the gas-phase reaction Zr(OMe)4 + H2O → Zr(OH)(OMe)3 + MeOH; CCSD(T)//PBE0-D3(BJ) (remark: not checked against measurements); reaction enthalpy at 298 K: 11.8 kJ/mol
Rh (rhodium) (space group Fm-3m, cubic), open ledge with line direction [11-2] on the (111)-oriented surface, unreconstructed, one layer high, from the vicinal (465) surface with terraces 13.3 Å wide, for the Rh atom with 6 neighbours within 3.20 Å; DFT (PBEsol); outward displacement from the bulk site (normal to the vicinal surface): -0.14 Å; mean change in its bond lengths from the bulk: -2.7 %; centre of its occupied d states (relative to the Fermi level): -2.21 eV
gas-phase dissociative electron attachment e⁻ + GeCl2(NMe2)2 → GeCl(NMe2)2 + Cl⁻; PBE0-D3(BJ)//ωB97X-D3(BJ) (remark: not checked against measurements); thermochemical threshold energy at 0 K: 0.47 eV
amorphous SiOₓ with x = 1.5 (modelled as Si44O66), reaction Si-O + HF → Si-F + H-O of one molecule with one Si-O bond, at one 1.63 Å bond picked as typical, with the attacked Si bonded to 3 O and 1 Si, and the leaving O to 2 Si at an angle of 137° to the bond, with the molecule beside it, before it reacts; r2SCAN+rVV10 (remark: the glass is a bond-switching model); Bader charge of the attacked Si: 2.34 e; Bader charge of the leaving O: -1.63 e; Bader charge of the molecule's F: -0.79 e; Bader charge of the transferred H: 0.75 e
melt-quenched amorphous InGaZnO4 (quench rate 3 K/ps), Zn atom (bonded to 4 O; 3.81 Å from the defect) at an O vacancy holding one H (charge -1; as H on metal; the missing O was bonded to 1 Ga and 2 Zn; nearest metals Ga at 1.8 Å, Zn at 2.0 Å, Zn at 2.7 Å, Ga at 3.0 Å and Ga at 3.3 Å); DFT (r2SCAN) (remark: not checked against measurements; a learned potential made the glass; metals trap two of the electrons, and in HSE06 such forms are almost never as stable as charge +1; includes a lasting rearrangement of the glass; without the cell's charged background, about 0.2 eV higher per unit of positive charge; with the core hole its sign may differ); initial-state Zn 1s binding-energy shift (relative to its element's mean in the defect-free film): 0.18 eV; initial-state Zn 1s binding-energy shift (relative to the same atom without the defect): -0.18 eV
a-SiN:H with 20 at.% H (Si44N62H26 model), reaction Si-H + H2 → Si-H + H2 of one molecule with one Si-H bond, at one 1.47 Å bond picked for a low product, with the attacked Si bonded to 1 H and 3 N, and the leaving H to 1 Si; PBE0-D3(BJ) on r2SCAN+rVV10 geometries (remark: the same calculation in r2SCAN+rVV10 missed its lab check on reaction energies; the glass is a bond-switching model; an exchange, so it measures only a rearrangement of the glass); reaction energy (from the free gas and the empty glass, with the by-product removed to the gas, negative if favourable): 0.00 eV
gaseous IrO2Cl2, name: dichlorodioxoiridium; ωB97X-D3(BJ); zero-point energy: 0.218 eV; lowest harmonic wavenumber: 79 cm-1; highest harmonic wavenumber: 1019 cm-1
2H-tungsten diselenide (space group P6_3/mmc, hexagonal), H–H complex (H_{i}–H_{i}), 2H polytype, at the measured lattice, charge 0, Ci but nearly C2h symmetry, atom: one of the defect's two H, with 1 H as neighbours; DFT (r2SCAN); on-site force constant (stiffest axis, with all other atoms held): 32.7 eV/Å²; on-site force constant (middle axis, with all other atoms held): 1.20 eV/Å²; on-site force constant (softest axis, with all other atoms held): 0.73 eV/Å²; harmonic zero-point energy with H less that with D: 58 meV
two-atom system of uncharged Cl and Ca in free space, lowest electronic state found, relative to the separate atoms; scalar-relativistic ωB97M-V (remark: not checked against measurements); interaction energy (0.15 Å apart): 11746.6 eV; interaction energy (0.2 Å apart): 6747.3 eV; interaction energy (0.25 Å apart): 4317.3 eV; interaction energy (0.3 Å apart): 2940.8 eV; interaction energy (0.35 Å apart): 2019.5 eV; interaction energy (0.4 Å apart): 1432.3 eV
reaction Ru(acac)3* + O* → Ru(acac)2* + CH3C(O)2CHC(CH3)O* on Ru(0001), acac: acetylacetonate; harmonic transition-state theory on optB88-vdW//rev-vdW-DF2 (remark: the same calculation in rev-vdW-DF2 missed its lab check on barriers; an adsorbed state has a lower form, perhaps behind a barrier; the saddle is only one stage's, and another may be higher; a lower minimum lies just before the saddle; DFT didn't follow the whole path); log10 of the forward rate constant in s⁻¹ (200 °C, per site at unit coverages): 2.2; log10 of the forward rate constant in s⁻¹ (300 °C, per site at unit coverages): 4.1; log10 of the forward rate constant in s⁻¹ (400 °C, per site at unit coverages): 5.4
a-InGaZnO (In:Ga:Zn = 5:1:3), H atom (neighbours Zn at 1.69 Å (which has 4 O), In at 2.20 Å (5 O); nearest O at 2.42 and 2.42 Å) with the most spin in its sphere at interstitial H (charge 0; as H on metal; nearest metals Zn at 1.7 Å, In at 2.2 Å, Zn at 2.6 Å, Ga at 3.0 Å and Ga at 3.2 Å); HSE06 on r2SCAN geometries (remark: a learned potential made the glass; the structure isn't a minimum in HSE06; this form is never the stable one in HSE06); isotropic ¹H hyperfine coupling: 943 MHz; principal ¹H hyperfine value (smallest in size): 939 MHz; principal ¹H hyperfine value (middle in size): 943 MHz; principal ¹H hyperfine value (largest in size): 947 MHz
gaseous Sb(CF3)2, name: bis(trifluoromethyl)antimony; binary-encounter-Bethe (BEB) theory on Hartree-Fock orbitals with an ωB97M-V threshold (remark: not checked against measurements); total electron-impact ionization cross section at 10 eV: 0.0714 Å²; total electron-impact ionization cross section at 12 eV: 0.346 Å²; total electron-impact ionization cross section at 15 eV: 1.02 Å²; total electron-impact ionization cross section at 20 eV: 2.22 Å²; total electron-impact ionization cross section at 30 eV: 5.58 Å²; total electron-impact ionization cross section at 50 eV: 9.41 Å²
a-HfO2 with a surface OH coverage of 6.7 per nm², inhibitor layer of butylphosphonic acid (bound by BuPO3H2 + OH* → PC4H10O3* + H2O), 1.19 nm² cell; ωB97M-V//r2SCAN+rVV10 (remark: r2SCAN+rVV10 missed its lab check on layers' densities and losses; one patch of a glass that a learned potential made; sensitive to the site; some protons have moved); reaction energy per added molecule (from 0 to 0.8 per nm²): -2.28 eV; reaction energy per added molecule (from 0.8 to 1.7 per nm²): -1.96 eV; reaction energy per added molecule (from 1.7 to 2.5 per nm²): -2.00 eV; reaction energy per added molecule (from 2.5 to 3.3 per nm²): -1.30 eV; reaction energy per added molecule (from 3.3 to 4.2 per nm²): -1.01 eV
NbF4⁺ + F + 2e⁻ channel in electron ionization of gaseous NbF5; PBE0-D3(BJ)//ωB97X-D3(BJ) (remark: not checked against measurements); thermochemical threshold energy at 0 K: 13.37 eV
ZrO2:Sr (Pca2₁, 3.12% cation-site substitution, 1.56% of O sites vacant for charge balance), (111) film at +1% biaxial strain, one quasi-random Zr31SrO63 cell; DFT (PBEsol) (remark: not checked against measurements); lattice constant a: 5.288 Å; lattice constant b: 5.076 Å; lattice constant c: 5.109 Å
GaN (gallium nitride), Ge–vacancy complex (GeGa–VGa), charge 0, spin 1, about C1 symmetry; DD-PBE0 on HSE06 geometries; net spin on all the Ga atoms: -0.02 electrons; net spin on all the Ge atoms: 0.00 electrons; net spin on all the N atoms: 2.02 electrons
nitrogen substituting for oxygen in amorphous indium gallium zinc oxide (In:Ga:Zn = 2:2:1), charge +1, as N bonded to an O, with O bonded to In at 2.03 Å, In at 2.39 Å, and N bonded to In at 2.15 Å, In at 2.19 Å, In at 2.30 Å; DFT (r2SCAN) (remark: a learned potential made the glass); O-N bond length: 1.527 Å; highest harmonic wavenumber of the defect's atoms, with the host held: 720 cm-1; Bader charge of that O: -0.83 e; Bader charge of that N: -0.88 e
MoP (space group P-6m2), H trapped at a vacancy of P, H next to 3 Mo and 1 P; DFT (r2SCAN) (remark: rough, from a coarse k-mesh); relaxation volume: -5.3 Å³
MgO (magnesium oxide), H interstitial defect (H_{i}), charge 0, spin 1/2, about Td symmetry; r2SCAN on HSE06 geometries (remark: this charge is never the stable one); net spin on all the H atoms: 0.49 electrons; net spin on all the Mg atoms: 0.03 electrons; net spin on all the O atoms: 0.48 electrons
the reaction COH* → CO* + H* on Ir(111); r2SCAN+rVV10//rev-vdW-DF2 (remark: not checked against measurements); reaction energy (each species adsorbed separately): -0.79 eV
TaN (tantalum nitride) (space group P-62m, hexagonal), V_Ta–F complex, the lowest of the inequivalent Ta sites, F next to 3 Ta and 6 N; RPBE on rescaled r2SCAN geometries (remark: not checked against measurements); binding energy of interstitial F to the vacancy (positive if they attract, without zero-point energy): 1.85 eV; binding energy of interstitial F to the vacancy (positive if they attract, with zero-point energy from r2SCAN): 1.86 eV
ordered Mg0.5Zn0.5Ag (space group Fm-3m, cubic), r2SCAN structure; r2SCAN + Boltzmann transport with a constant mean free path (remark: this method missed its lab check); apparent carrier density from the size of the mean Hall coefficient at 295 K: 11.2 ×10²² cm⁻³; Hall mobility at 295 K per nm of mean free path: 0.632 cm²/(V s)
antipolar Pbca-Hf0.5Zr0.5O2 with 3.12% of the host cations replaced by lanthanum and 3.12% by tantalum, stress-free, one quasi-random Hf15Zr15LaTaO64 cell; DFT (PBEsol) (remark: not checked against measurements); energy relative to the polar Pca21 phase: -14.2 meV per formula unit
one added water molecule (whole or as two hydroxyls) in amorphous In-Zn oxide (In:Zn = 1:5), at a site beside a void where it rests at charge 0 as two hydroxyls, with O bonded to Zn at 2.05 Å, Zn at 2.06 Å, Zn at 2.21 Å, and O bonded to Zn at 1.95 Å, Zn at 2.01 Å, Zn at 2.05 Å, Fermi level at the conduction band minimum, against water vapour; hybrid DFT (HSE06) (remark: a learned potential made the glass; not checked against measurements, and a related check on crystals missed; without dispersion; one site in one model; includes a lasting rearrangement of the glass); formation energy (charge 0): -0.02 eV
Al2O3 glass, one Ar atom, at one cell's bottleneck, in a ring of 6 Al and 6 O atoms, centred 1.42 Å from the nearest atom of the undisturbed glass, closest contact Ar to Al 2.45 Å; r2SCAN on r2SCAN+rVV10 geometries (remark: not checked against measurements; a learned potential made the glass; bonds of the glass change; counted from a lower form of the glass); barrier to diffusion (highest point of the easiest path through the glass, relative to the lowest site): 3.17 eV
a-InGaZnO (In:Ga:Zn = 2:1:3), O atom (bonded to 2 In and 1 Ga; 3.67 Å from the defect) at interstitial H (charge +1; as a hydroxyl; nearest metals In at 2.3 Å, Zn at 2.5 Å, In at 2.6 Å, Zn at 3.0 Å and In at 3.1 Å); HSE06 on r2SCAN geometries (remark: such values missed their lab check; a learned potential made the glass); quadrupole coupling C_Q of ¹⁷O: 5.65 MHz
ZrO2:Ca (Pca2₁, 6.25% cation-site substitution, 3.12% of O sites vacant for charge balance), stress-free, one quasi-random Zr30Ca2O62 cell; hybrid DFT (HSE06) (remark: not checked against measurements; the polar phase is strongly distorted); calculated band gap (counting any defect levels): 5.39 eV
cleavage of adsorbed CH2CHC into adsorbed CHCHC and one H adatom on the Si-terminated (021) face of TiSi2 in the C49 structure (lattice constants ordered a < c < b); harmonic transition-state theory on optB88-vdW//rev-vdW-DF2 (remark: the same calculation in rev-vdW-DF2 missed its lab check on barriers); log10 of the forward rate constant in s⁻¹ (200 °C): 3.7; log10 of the forward rate constant in s⁻¹ (300 °C): 5.4; log10 of the forward rate constant in s⁻¹ (400 °C): 6.5; log10 of the backward rate constant in s⁻¹ (300 °C, per site at unit coverages): 2.7
Pd (space group Fm-3m), N trapped at a vacancy; PBEsol on rescaled r2SCAN geometries (remark: not checked against measurements; run without spin, though r2SCAN would give the crystal moments); log10 of the vacancies per host atom needed to trap half of the N (100 °C): -5.8; log10 of the vacancies per host atom needed to trap half of the N (400 °C): -3.4; log10 of the vacancies per host atom needed to trap half of the N (800 °C): -2.4
two-atom system of uncharged N and Hg in free space, lowest electronic state found, relative to the separate atoms; scalar-relativistic PBE0 (remark: not checked against measurements); interaction energy (1.8 Å apart): 1.390 eV; interaction energy (2 Å apart): 0.463 eV; interaction energy (2.2 Å apart): 0.155 eV; interaction energy (2.4 Å apart): 0.055 eV
a-InGaZnO (In:Ga:Zn = 1:3:6), Ga atom (bonded to 4 O; 2.80 Å from the defect) at interstitial H (charge -1; as a hydroxyl; nearest metals Zn at 2.4 Å, Zn at 2.4 Å, Zn at 2.6 Å, Ga at 2.7 Å and Ga at 2.8 Å); LAK on r2SCAN geometries (remark: such values missed their lab check; a learned potential made the glass; metals trap two of the electrons, and in HSE06 such forms are almost never as stable as charge +1; includes a lasting rearrangement of the glass); quadrupole coupling C_Q of ⁷¹Ga: 16.9 MHz
gas-phase electron-impact dissociative ionization GeHF2 + e⁻ → H⁺ + GeF2 + 2e⁻; CCSD(T)//ωB97X-D3(BJ) (remark: not checked against measurements); thermochemical threshold energy at 0 K: 14.60 eV